r²SCAN run on ClFNa2O4 (Ima2) finished: magnetic moment = 0.0 μB per atom
LAK run on BaLiP (P-6m2) finished: formation energy = -1.0 eV per atom
PBEsol+DMFT at 600 K with a fixed double counting, paramagnetic run on CrO6V3 (P1), double counting: fixed, kelvin: 600 finished: paramagnet's largest lasting local moment along one axis by DMFT = 2.9 μB, largest instantaneous local moment along one axis by DMFT = 3.04 μB
r²SCAN run on BaC2NiO6 (P-31c) finished: calculated least direct gap = 2.94 eV
r²SCAN run on Mo6S8Tl (R-3) finished: volume = 20 Å³ per atom
r²SCAN run on TiNbCo2 (Fm-3m) finished: volume = 14 Å³ per atom
G0W0 with the Bethe-Salpeter equation (from r2SCAN) run on O5PV (C2) finished: energy of the lowest direct exciton by G0W0 and the Bethe-Salpeter equation = 2.80 eV, calculated binding energy of the exciton that the optical gap counts = 0.97 eV
HSE06 run on cubic spinel CoFe2O4 finished: calculated band gap = 1.7 eV
rev-vdW-DF2 run on AgAuBr4 (P2/c) finished: volume = 29 Å³ per atom
HSE06 run on KSb2 (C2/m) finished: calculated band gap = 0.7 eV
PBE run on Sc2Be15Zn2 (R-3m) finished: volume = 10 Å³ per atom
a learned potential, on a structure that the potential relaxed and DFT didn't run on CuO2Rb2 (I4/mmm) finished: volume by a learned potential, on a structure that it relaxed and DFT didn't = 22.21 Å³ per atom, formation energy by a learned potential, on a structure that it relaxed and DFT didn't = -1.116 eV per atom, energy above rivals by a learned potential, on a structure that it relaxed and DFT didn't = 69 meV per atom